When a two-dimensional (2D) nanosheet of Ga2SnI6 (R3) (number of layers: 1) is calculated with MS0, the VBM depth below vacuum is 6.14 eV.
When a two-dimensional (2D) nanosheet of Bi2O2BrI (P4mm) (2L) is calculated with DFT (LDA) (remark: doubtful), the VBM depth below vacuum is 6.50 eV.
When a neutral missing tellurium atom (site 5 of 6) in a sheet of Bi5SbSe3Te6 (calculated in a cell of 30 atoms) is calculated with DFT (r2SCAN) (remark: doubtful), the VBM depth below vacuum is 4.78 eV.
When the (010) FeRhS4 surface (P21/c) (11.0 Å thick layer) is calculated with DFT (r2SCAN), the VBM depth below vacuum is 4.96 eV.
We ran DFT (LDA) on the (110) Li2O surface (P42/mnm) (12.1 Å thick layer) and found that its VBM depth below vacuum is 3.45 eV.
We ran DFT (r2SCAN) on the (010) surface of wolframite-type GaTaO4 (P2/c) (11.2 Å film) and found that its VBM depth below vacuum is 7.86 eV.
We ran hybrid DFT (HSE06) on a sheet of Pt2Se3Te (C2/m) (2 layers) (remark: doubtful: this k-mesh is coarse for a metal) and found that its VBM depth below vacuum is 5.02 eV.
We ran hybrid DFT (HSE06) on the (11-20) FrZnAs surface (P-6m2) (8.5 Å thick layer) and found that its VBM depth below vacuum is 3.50 eV.
We ran HISS on a (100) surface slab of Rb3NiO2 (ca. 9 Å thick, outermost rubidium exchanged for potassium) and found that its VBM depth below vacuum is 2.66 eV.
When the (100) Ge5Si surface (P21/m) (hydrogen-terminated film, 13.8 Å thick) is calculated with WC, the VBM depth below vacuum is 4.45 eV.
We ran HISS on a sheet of TaGaOCl4 and found that its VBM depth below vacuum is 8.08 eV.
We ran DFT (PBEsol) on the (100) RbSrSb surface (P4/nmm) (8.4 Å thick layer) and found that its VBM depth below vacuum is 3.27 eV.